Computed values

Q: What does r²SCAN give for CaLaIrO6 in P-31c, #163?
A: The N(EF) is 0.49 per eV per atom.

Q: What does HSE06 give for CsK2CeI6 in R3, #146?
A: The calculated electronic band gap is 4.40 eV.

As measured, La2Ti2O7 (P21) has an optical gap of 4.0 eV.
Task: estimate the HSE06 result for La2Ti2O7 in C2/m, #12.
Answer: calculated electronic band gap 5.77 eV

Task: estimate the r²SCAN result for ScGe in I4_1/amd, #141 (remark: metallic, and in good metals electrons carry most of the heat).
Answer: Wiedemann–Franz electronic thermal conductivity at 300 K 12 W/m-K, bulk-to-shear modulus ratio 1.77, longitudinal sound velocity vL 5.72 km/s, transverse sound velocity 3.25 km/s, Debye sound velocity vD 3.61 km/s, θ_Debye 403 K and minimum lattice thermal conductivity κ_min 0.95 W/m-K